Computed values

missing N atom near the interface of an Al₂SiO₅ film on GaN(0001), 3.5 Å into the GaN from interface 2 (N-face (000-1) GaN against Al₂SiO₅), site bonded to 4 Ga by hybrid DFT (HSE06) (remark: one site in one model; one charge is only metastable; this method missed its lab check) → (+1/0) charge transition level above the VBM of GaN 3.41 eV, conduction band minimum of GaN minus the (+1/0) charge transition level -0.19 eV, thermodynamic charge-state transition energy (+1/0) measured from the valence band top of amorphous Al₂SiO₅ 4.35 eV, separation between the amorphous Al₂SiO₅ conduction-band edge and the +1/0 trap level, EC − Et 1.36 eV, (+1/-1) charge transition level above the VBM of GaN 3.26 eV, conduction band minimum of GaN minus the (+1/-1) charge transition level -0.05 eV
NH₂-treated Ga dangling bond (N3 back-bonded) near the SiO₂/GaN interface on the polar faces, depth 0.6 Å in the GaN, Ga-polar (0001) face against SiO₂, interface 1 by hybrid DFT (HSE06) (remark: one site in one model; a lower structure may be missing; the passivant also bonds to other atoms; its depth differs with its charge; this method missed its lab check) → (+2/0) charge transition level above the VBM of GaN 0.67 eV
missing O atom near the interface of an Al₂O₃ film on GaN(0001), 4.8 Å inside the a-Al₂O₃ layer, measured from interface 1 with the Ga-face (0001) of GaN by TASK (remark: one site in one model; a metastable level in HSE06; a lower state of another sort isn't counted; a lower structure may be missing; the same calculation in HSE06 missed its lab check) → (+2/+1) charge transition level above the VBM of GaN 1.52 eV
F-decorated N dangling bond with two Si neighbours near the interface of Si₃N₄ on the polar surfaces of GaN, 2.7 Å inside the a-Si₃N₄ layer, measured from interface 1 with the Ga-face (0001) of GaN by DFT (r2SCAN) (remark: one site in one model; one charge is only metastable; the glass itself may hold the carrier; a lower structure may be missing; the passivant doesn't stay bonded at the defect; the defect moves or rebonds away from this site; the same calculation in HSE06 missed its lab check) → (0/-1) charge transition level above the VBM of GaN 0.31 eV